First-principles data

Y4Pt2N [P4/mmm] by DFT (r2SCAN) → ΔHf -1.20 eV atom⁻¹
ThLi2I6 [P-31c, no. 163], (10-10) surface plane, slab: large by the study of adsorption in HSE06+D4 (starting from r2SCAN+rVV10's structures) → E_ads of H2O (HSE06+D4) -0.87 eV
Co4GeP3 [P2_1/m, no. 11] by DFT (r2SCAN) (remark: the magnetic order is undecided) → maximum on-site magnetic moment 0.21 μ_B, saturation magnetic polarisation Js 0.06 T, Fermi-level spin polarization magnitude 35 %, energy advantage of parallel spin alignment over the best alternative arrangement 1 meV per magnetic atom
AgAl4O7 [C2/m] by DFT (r2SCAN) → magnetic moment 0.00 μB/atom
HfMgAs2 [I4_1/amd, no. 141], (100) surface plane by DFT (r2SCAN) → valence band maximum below the vacuum level 4.72 eV
Zr19Te20 [Pm, no. 6], (101) surface plane by DFT (r2SCAN) → γ_surf 1.01 J m⁻²
Ti8Li3N12 [Cmmm, no. 65], (203) surface plane by DFT (r2SCAN) → γ_surf 1.16 J m⁻²
BeSe [P6_3mc, no. 186], As atom occupying a Se lattice site by the study of a defect (r2SCAN+rVV10, against HSE06's band edges, with one trapped carrier's self-interaction removed) → formation energy of the defect with the Fermi level at mid-gap, under growth conditions that favour it 0.20 eV